Simulation summary

amorphous InGaZnO_x (In/Ga/Zn molar ratio 5/1/6), O atom (bonded to 3 In and 1 Zn at 2.09 to 2.20 Å), quenched, defect-free, sample ID 7 / r2SCAN meta-GGA (remark: such values missed their lab check; a learned potential made the glass) / ¹⁷O C_Q -3.07 MHz / EFG asymmetry parameter η 0.36